Computed values

Formula, System, Method, Remark, Ni 2p3/2 binding energy shift relative to the substrate peak [eV]
"bare NiSi(010), in the setting Pnma, whose b is the shortest axis", "surface Ni atom (bonded to H and 5 Si, and to Si of the adsorbate; 0.2 Å above the adsorbate-free surface's top heavy atom) beside intact adsorbed trisilylamine, coverage 0.89 per nm²", PBEsol ΔSCF on r2SCAN+rVV10 geometries, "its lab check passed, but had no case like this; the thin slab distorts; the surface is metastable, as it has a lower form; partly dissociated, with a bond stretched by over 18%; at best metastable, as a reacted form is lower", -0.51